## ScPt$_{6}$Al (No. 123)
r2SCAN meta-GGA results
absorptive part ε$_{2}$ of the interband dielectric function averaged from 800 to 2500 nm: 29

## VCo$_{2}$Zn (No. 123)
r2SCAN meta-GGA results
ε$_{2}$^inter(0.5 eV): 40
ε$_{2}$^inter(0.75 eV): 32
ε$_{2}$^inter(1 eV): 28
ε$_{2}$^inter(1.25 eV): 25
ε$_{2}$^inter(1.5 eV): 27
ε$_{2}$^inter(2 eV): 30

## C$_{6}$H$_{20}$CuN$_{4}$O$_{6}$ (No. 2)
r2SCAN+rVV10 results
electron occupation of the 2p subshell per nitrogen atom: 4.1
occupied N 2p band centre relative to the VBM: -6.11 eV
electron occupation of the 1s subshell per hydrogen atom: 0.5
occupied H 1s band centre relative to the VBM: -6.83 eV
electron occupation of the 3d subshell per copper atom: 9.3
occupied Cu 3d band centre relative to the VBM: -2.19 eV

## VRh2Al3 (P4/mmm)
r2SCAN meta-GGA results
remark: metallic, and in good metals electrons carry most of the heat
Pugh's ductility index (B/G): 1.83
speed of sound (longitudinal): 6.58 km/s
sound velocity v$_{T}$ (shear mode): 3.70 km/s
Debye velocity: 4.12 km/s
Debye characteristic temperature: 513 K
κ$_{L}$,min: 1.4 W m⁻¹ K⁻¹

## MgZr6In (Pm-3)
r2SCAN meta-GGA results
optical absorption per unit volume of a small spherical particle in water between 400 and 700 nm: 17 μm²/μm³
optical absorption per unit volume of a small spherical particle in water between 700 and 1350 nm: 3.9 μm²/μm³

## La$_{3}$Ni$_{8}$Zn (No. 160)
r2SCAN meta-GGA results
V/N: 15 Å³ per atom

## Ba$_{2}$BeO$_{3}$ (No. 64)
HSE06 hybrid DFT results
calculated band gap E$_{g}$: 4.3 eV

## Sr2La2MgTi3O12 (P1)
r2SCAN meta-GGA results
energy offset between the first and second valence bands: 0.07 eV

## Sr2Au4Zn2Ga (I4/mmm)
r2SCAN meta-GGA results
strontium electric field gradient (V$_{zz}$): -0.93 ×10²¹ V/m²
EFG asymmetry parameter η at the Sr site: 0.00
abs(C$_{Q}$) for Sr: 6.89 MHz
highest Sr NQR frequency: 1.15 MHz
zinc electric field gradient (V$_{zz}$): 0.23 ×10²¹ V/m²
EFG asymmetry parameter η at the Zn site: 0.00

## ZrMnCu$_{4}$ (No. 216)
r2SCAN meta-GGA results
plasma energy ħω_p: 4.20 eV
square root of the mean-square Fermi velocity: 3.68 ×10⁵ m/s
resistivity–mean free path product (ρλ): 10.9 ×10⁻¹⁶ Ω m²
charge-current spin polarization P$_{j}$: 5 %

## HgCl (No. 139)
HSE06 hybrid DFT results
calculated minimum vertical gap between the valence and conduction bands: 3.93 eV
calculated electronic band gap E$_{g}$ with SOC included: 3.32 eV
calculated smallest direct gap including spin–orbit coupling (SOC): 3.98 eV
experiment: band gap = 3.5 eV

## KLiMg$_{2}$Br$_{6}$ (No. 15)
r2SCAN+rVV10 results
electron occupation of the 3p subshell per potassium atom: 6.0
occupied K 3p band centre relative to the VBM: -11.58 eV
electron occupation of the 4p subshell per bromine atom: 5.7
occupied Br 4p band centre relative to the VBM: -1.21 eV

## C$_{8}$H$_{8}$Br$_{2}$CoN$_{4}$ (No. 98)
HSE06 hybrid DFT results
calculated band gap E$_{g}$: 3.6 eV

## Na3B7O12 (P-1)
r2SCAN meta-GGA results
Bader partial charge averaged over Na sites: 0.90 e
Bader partial charge averaged over B sites: 2.43 e
Bader partial charge averaged over O sites: -1.64 e

## C$_{6}$H$_{13}$InO$_{3}$ (No. 1)
r2SCAN+rVV10 shifted to the HSE06 gap results
optical absorption edge at 1 μm⁻¹ (direct transitions only): 5.30 eV
calculated absorption onset energy minus bandgap: 0.06 eV
optical absorption edge at 10 μm⁻¹ (direct transitions only): 6.05 eV
direct optical absorption coefficient α at λ = 589 nm: 0.00 per μm
η$_{max}$ of an ideal 0.5 μm thick solar cell (direct transitions only): 0.0 %

## C17H13ClN2O (P-1)
r2SCAN+rVV10 results
V/N: 10 Å³ per atom

## VRh6Al (P4/mmm)
r2SCAN meta-GGA results
elastic stiffness constant C$_{11}$: 468 GPa
elastic stiffness constant C$_{12}$: 105 GPa
elastic stiffness constant C$_{13}$: 203 GPa
elastic stiffness constant C$_{33}$: 381 GPa
elastic stiffness constant C$_{44}$: 188 GPa
elastic stiffness constant C$_{66}$: 79.8 GPa

## KMnO2 (P21/m)
r2SCAN+U results
heat of formation: -2.0 eV atom⁻¹

## Na3Pu2SbTe6 (C2/m)
r2SCAN+rVV10 results
nearest-neighbour Sb–Te distance: 3.08 Å
nearest-neighbour Pu–Te distance: 3.14 Å
nearest-neighbour Na–Te distance: 3.20 Å

## CaAl$_{11}$ (No. 141)
r2SCAN meta-GGA results
Ca 3d projected DOS at the Fermi level (states/eV per Ca atom): 0.36
Al 3p projected DOS at the Fermi level (states/eV per Al atom): 0.30

## SrPtH$_{3}$ (No. 15)
r2SCAN meta-GGA results
calculated minimum vertical gap between the valence and conduction bands: 1.85 eV
calculated electronic band gap E$_{g}$ with SOC included: 1.64 eV

## Mg$_{2}$CoRuAs$_{2}$ (No. 72)
r2SCAN meta-GGA results
plasma energy ħω_p: 2.31 eV
square root of the mean-square Fermi velocity: 2.44 ×10⁵ m/s
resistivity–mean free path product (ρλ): 24.5 ×10⁻¹⁶ Ω m²
lowest free-carrier plasma energy: 2.06 eV
Drude plasma energy (maximum over directions): 2.49 eV
ρ × λ (best axis): 20.2 ×10⁻¹⁶ Ω m²

## Ag$_{2}$SbS$_{3}$ (No. 44)
r2SCAN+rVV10 results
CIE L*: 57
CIELAB a* (+ red, − green): 6
CIE b*: -3
chroma (C*$_{ab}$): 7

## Ni$_{3}$Ir (No. 65)
r2SCAN meta-GGA results
μ$_{0M}$: 0.63 T
spin polarisation at the Fermi level: -50 %

## Rb$_{3}$Tl$_{2}$S$_{4}$ (No. 15)
r2SCAN+rVV10 results
heat of formation: -0.9 eV atom⁻¹

## Mg$_{3}$AuZn$_{2}$ (No. 123)
r2SCAN meta-GGA results
Bader partial charge averaged over Mg sites: 1.57 e
Bader partial charge averaged over Au sites: -1.91 e
Bader partial charge averaged over Zn sites: -1.40 e

## BaCu6Te6S (P2)
r2SCAN meta-GGA results
electronic density of states N(E$_{F}$) with SO coupling: 0.03 per eV per atom

## Hf$_{3}$SiO$_{8}$ (No. 215)
r2SCAN meta-GGA results
energy offset between the first and second valence bands: 0.00 eV

## Ba$_{2}$PdAg (No. 123)
r2SCAN meta-GGA results
ε$_{2}$^inter(0.5 eV): 20
ε$_{2}$^inter(0.75 eV): 4.0
ε$_{2}$^inter(1 eV): 1.3
ε$_{2}$^inter(1.25 eV): 2.1
ε$_{2}$^inter(1.5 eV): 5.6
ε$_{2}$^inter(2 eV): 17

## Rb2NaVF6 (R-3m)
r2SCAN+U results
shear modulus G: 27.2 GPa
Young's modulus: 68.7 GPa
Poisson coefficient: 0.26
density ρ: 3.96 g/cc
bulk modulus −V(∂P/∂V): 47.9 GPa
universal anisotropy index A^U: 0.01
experiment: Rb2NaVF6 (elpasolite, Fm-3m): density = 3.92 g/cm³ (powder)

## NiAs2O4 (P42/mbc)
r2SCAN+U shifted to the HSE06 gap results
ordinary index n$_{o}$ at 589 nm (E ⊥ c): 2.02
n (E ∥ c, λ = 589 nm): 2.11

## Ba$_{2}$RhPdIn$_{6}$ (No. 71)
r2SCAN meta-GGA results
plasma energy ħω_p: 2.63 eV
square root of the mean-square Fermi velocity: 4.69 ×10⁵ m/s
resistivity–mean free path product (ρλ): 34.8 ×10⁻¹⁶ Ω m²
lowest free-carrier plasma energy: 2.57 eV
Drude plasma energy (maximum over directions): 2.68 eV
ρ × λ (best axis): 33.1 ×10⁻¹⁶ Ω m²